r2SCAN+U run on rhombohedral CuBe₂O₂F (R-3m) finished: theoretical least direct gap = 3.17 eV